{"compound": "NbHf₃O", "space_group": "Pm3̄m", "method": "DFT (r2SCAN)", "remark": "has imaginary modes", "most imaginary phonon frequency [cm-1]": -33, "highest phonon frequency [cm-1]": 501}
{"compound": "iodic anhydride (I₂O₅)", "space_group": "P2₁/c", "method": "r²SCAN+rVV10", "mean phonon frequency (I) [cm-1]": 191, "mean phonon frequency (O) [cm-1]": 397}